Simulation summary

Compound; Case; Method; Remark; Result
amorphous 2:1:3 indium-gallium-zinc oxide; "In atom (neighbours O at 2.13, 2.14, 2.18 and 2.20 Å; nearest metal Zn at 3.16 Å; 2.08 Å from the defect) with the most spin in its sphere at an O vacancy (charge +1; the missing O was bonded to 2 In and 2 Zn; nearest metals Zn at 2.0 Å, In at 2.1 Å, In at 2.4 Å, Zn at 2.8 Å and In at 3.4 Å)"; r2SCAN meta-GGA; "a learned potential made the glass; it may ionize in a larger cell; this form is never the stable one in HSE06"; "net s spin on the atom (in its PAW sphere) 0.121 electrons; net p spin on the atom (in its PAW sphere) 0.055 electrons; net d spin on the atom (in its PAW sphere) 0.005 electrons"
amorphous 1:4:1 indium-gallium-zinc oxide; "O atom (neighbours Ga at 1.88 Å (which has 4 O), Ga at 1.94 Å (4 O), Ga at 2.15 Å (5 O); 2.92 Å from the defect) at an O vacancy (charge +1; the missing O was bonded to 3 In and 1 Ga; nearest metals Ga at 1.9 Å, In at 2.3 Å, In at 2.6 Å, In at 2.6 Å and Ga at 3.2 Å)"; LAK on r2SCAN geometries; "a learned potential made the glass; this form is never the stable one in HSE06"; "net s spin on the atom (in its PAW sphere) 0.007 electrons; net p spin on the atom (in its PAW sphere) 0.053 electrons"
InGaZnO₄ (amorphous, low density, 5.24 g/cm³); "O atom (neighbours Ga at 1.86 Å (which has 3 O), Ga at 1.88 Å (4 O), In at 2.08 Å (5 O); 2.97 Å from the defect) at an O vacancy (charge +1; the missing O was bonded to 2 In and 1 Ga; nearest metals Ga at 1.8 Å, In at 2.3 Å, In at 2.4 Å, Ga at 3.2 Å and In at 3.4 Å)"; HSE06 on r2SCAN geometries; "a learned potential made the glass; this form is never the stable one in HSE06"; "net s spin on the atom (in its PAW sphere) 0.005 electrons; net p spin on the atom (in its PAW sphere) 0.040 electrons"
Ga₂O₃ in the amorphous state; "Ga atom (neighbours O at 1.82, 1.89 and 1.92 Å; nearest metal Ga at 3.02 Å; 1.72 Å from the defect) with the most spin in its sphere at an O vacancy (charge +1; the missing O was bonded to 3 Ga; nearest metals Ga at 1.7 Å, Ga at 2.0 Å, Ga at 2.3 Å, Ga at 3.1 Å and Ga at 3.2 Å)"; r2SCAN meta-GGA; "a learned potential made the glass; this form is never the stable one in HSE06"; "net s spin on the atom (in its PAW sphere) 0.161 electrons; net p spin on the atom (in its PAW sphere) 0.126 electrons; net d spin on the atom (in its PAW sphere) 0.000 electrons"
amorphous gallium zinc oxide with an atomic Ga:Zn ratio of 1:1; "Zn atom (neighbours O at 1.94, 1.94, 1.98 and 2.15 Å; H at 1.87 Å; nearest metal Ga at 2.98 Å; 1.87 Å from the defect) at interstitial H (charge 0; as H on metal; nearest metals Zn at 1.8 Å, Zn at 1.9 Å, Zn at 3.0 Å, Ga at 3.2 Å and Zn at 3.3 Å)"; HSE06 on r2SCAN geometries; "a learned potential made the glass; the structure isn't a minimum in HSE06; this form is never the stable one in HSE06"; "net s spin on the atom (in its PAW sphere) -0.011 electrons; net p spin on the atom (in its PAW sphere) -0.003 electrons; net d spin on the atom (in its PAW sphere) 0.061 electrons"
amorphous gallium zinc oxide with an atomic Ga:Zn ratio of 1:2; "O atom (neighbours Zn at 1.93 Å (which has 3 O), Zn at 1.93 Å (4 O), Zn at 1.99 Å (4 O), Zn at 2.27 Å (4 O); 2.51 Å from the defect) at interstitial H (charge 0; as H on metal; nearest metals Zn at 1.7 Å, Zn at 1.9 Å, Ga at 2.9 Å, Zn at 3.6 Å and Ga at 3.7 Å)"; r2SCAN meta-GGA; "a learned potential made the glass; the structure isn't a minimum in HSE06; this form is never the stable one in HSE06"; "net s spin on the atom (in its PAW sphere) 0.004 electrons; net p spin on the atom (in its PAW sphere) 0.111 electrons"
amorphous gallium zinc oxide with an atomic Ga:Zn ratio of 2:1; "O atom (neighbours Zn at 1.86 Å (which has 3 O), Zn at 1.90 Å (4 O), Zn at 1.91 Å (4 O); 2.55 Å from the defect) at interstitial H (charge 0; as H on metal; nearest metals Zn at 1.7 Å, Zn at 2.8 Å, Ga at 3.2 Å, Ga at 3.3 Å and Ga at 3.4 Å)"; HSE06 on r2SCAN geometries; "a learned potential made the glass; this form is never the stable one in HSE06"; "net s spin on the atom (in its PAW sphere) 0.005 electrons; net p spin on the atom (in its PAW sphere) 0.177 electrons"
amorphous 1:1:2 indium-gallium-zinc oxide; "Zn atom (neighbours O at 1.85, 1.86 and 2.02 Å; nearest metal In at 3.05 Å; 2.39 Å from the defect) at an O vacancy (charge +1; the missing O was bonded to 1 In, 1 Ga and 2 Zn; nearest metals In at 1.8 Å, Zn at 2.4 Å, Zn at 2.4 Å, Ga at 2.7 Å and Zn at 3.4 Å)"; LAK on r2SCAN geometries; "a learned potential made the glass; this form is never the stable one in HSE06"; "net s spin on the atom (in its PAW sphere) -0.003 electrons; net p spin on the atom (in its PAW sphere) 0.013 electrons; net d spin on the atom (in its PAW sphere) 0.024 electrons"